* cubic Fe$_3$Ni$_2$Pt$_6$Sn$_2$ [I$\bar{4}$3m]: r2SCAN bulk modulus 186 GPa
* rhombohedral CoBO$_3$ [R$\bar{3}$c]: r2SCAN+U+rVV10 bulk modulus 248 GPa
* Li2InAl [R-3m]: r2SCAN bulk modulus 45 GPa
* cubic Ti$_{16}$Co$_{13}$ [I$\bar{4}$3m]: r2SCAN bulk modulus 144 GPa